When an α-In2Se3-type monolayer of Ga2S3 (at -2% biaxial strain, in a form that is polar, but stacked as AbBaC, on the polar form's lattice) is calculated with DFT-LDA (remark: not checked against measurements), the total energy minus that of the polar structure is 12.40 meV per 5-atom cell.
When monolayer In2S3 in the α-In2Se3 structure (at +1% biaxial strain, in a form with sixfold metals and the middle anion centred (AbCaB), on the polar form's lattice) is calculated with r2SCAN meta-GGA (remark: not checked against measurements), the total energy minus that of the polar structure is 120.53 meV per 5-atom cell.
When an α-In2Se3-type monolayer of In2Se3 (at -1% biaxial strain, in a form with sixfold metals and the middle anion moved along a lattice vector, on the polar form's lattice) is calculated with r2SCAN+rVV10 (remark: not checked against measurements), the total energy minus that of the polar structure is -13.84 meV per 5-atom cell.
When monolayer Ga2Se3 in the α-In2Se3 structure (at -1% biaxial strain, in a form with sixfold metals and the middle anion centred (AbCaB), on the polar form's lattice) is calculated with r2SCAN+rVV10 (remark: not checked against measurements), the total energy minus that of the polar structure is 418.95 meV per 5-atom cell.